DFT results

Formula; Space group; System; Functional; Result
ordered Ga0.5Al0.5N; R3m; -1.6% equibiaxial strain in (0001); DFT (PBEsol); "hole effective mass mh* harmonically averaged over directions 0.500 m₀; polycrystalline shear modulus in the Voigt-Reuss-Hill approximation 111.5 GPa; Young's modulus E in the Hill approximation 285.6 GPa; C11 410.7 GPa; C12 145.0 GPa"
RuAgPt2; P3m1; -; revPBE; calculated energy gap 0.00 eV
VRuSi; F-43m; -; DFT (PBEsol); Debye temperature (elastic) 326.4 K
RbBiS2; R-3m; -; DFT (PBEsol); incompressibility 42 GPa